- Ag4Hg2Sn2SOTe6 in Cm: DFT (PBEsol) energy relative to the composition-weighted average of Ag2HgSnSTe3 and Ag2HgSnOTe3 in their Cm forms 3.399 meV per atom